Computed values

We ran r2SCAN+rVV10 on a neutral W_Se center in MoW3S6Se2 (P-6m2, no. 187) (36-atom cell) (remark: doubtful: the moment doesn't fit the electron count, so bands are partly filled on this k-mesh) and found that its net spin magnetic moment per cell is 1.84 μB and its maximum site-projected spin moment is 1.273 μB.

We ran r2SCAN on the (100) surface of TaYGe (P4/nmm, no. 129) (8.0 Å film) and found that its work function is 3.78 eV.

When the (100) surface of MoNb7 (I4/mmm, no. 139) (6.9 Å film) is calculated with r2SCAN, the surface energy is 2.37 J/m^2.

We ran GAM on an atomically thin sheet of NbS3-I (1 layer) and found that its electron affinity (EA) is 4.26 eV.

When the (11-20) surface of Cu6NiCo (R3m, no. 160) (5.0 Å film) is calculated with PBEsol, the work function is 4.53 eV.

We ran MVS on the (001) surface of K2Rb2OBr2 (I4/mmm, no. 139) (8.6 Å film) and found that its ionization potential is 2.63 eV.

We ran HSE06 on the (110) surface of TaW5Mo4 (P4/mmm) (8.9 Å film) (remark: doubtful: it includes the strain energy of another functional's geometry) and found that its surface energy is 3.54 J/m^2.

When Cd2SiGeO6 (R3) is calculated with HSE06, the volume is 10.9 Å3/atom.

When a neutral Zr_La center (14-fold site) in Zr2La2GeO9 (C2/m, no. 12) (28-atom cell, from the pure elements) is calculated with PBEsol, the defect formation energy is 2.91 eV.

When Cl substituting for P in YRu4P12 (Im-3) (1 in 24) is calculated with r2SCAN+SOC (remark: doubtful: it includes the strain energy of another functional's geometry), the energy of substitution is 0.46 eV.

We ran r2SCAN on MnRu4FeGa2 (P4/mmm) (remark: doubtful: the average over energy may be far from the value at the Fermi level itself, and can even change the other way) and found that its near-EF spin polarization is 61.70 %.

We ran SCAN on ZnCdSiGeAs4 (I-4, no. 82) (remark: doubtful: it includes the strain energy of another functional's geometry) and found that its heat of formation is -0.17 eV/atom.

We ran PBEsol on the (110) surface of PtNiAl2 (Fm-3m) (10.5 Å film) and found that its surface energy is 1.49 J/m^2.

When zincblende AlP (F-43m, no. 216) is calculated with r2SCAN+D4, the average high-frequency dielectric constant is 7.325, the n_avg (long-wavelength limit, mean over directions) is 2.707 and the birefringence Δn (ne − no) is 0.000. Experiment gives it an electronic permittivity of 7.54 and a refractive index of 3 (zincblende, 298 K).

When VIr2 (I41/amd) is calculated with r2SCAN, the electronic density of states near the Fermi level (within about 0.4 eV) is 0.699 states/eV per atom, the near-EF spin polarization is 27.42 % and the maximum site-projected spin moment is 0.504 μB.

When a neutral V_O center (site 3 of 5) in Hf2MgO5 (Cmc21, no. 36) (32-atom cell, from the pure elements) is calculated with PBEsol, the defect formation energy is 6.52 eV.